According to B3LYP-D4/C-PCM with no outer waters, the aqueous species Zr(C2H3O2)2(OH)3⁻ (distorted pentagonal bipyramidal, singlet, ligand bound by 4 carboxyl O; ligand, in any protonation state: acetate) has a Zr–O(carboxy) bond length, shortest of 2.299 Å, a maximum Zr–O(carboxyl) bond distance of 2.355 Å, a length of the shortest Zr–OH bond of 2.023 Å and a length of the longest zirconium–hydroxide bond of 2.040 Å.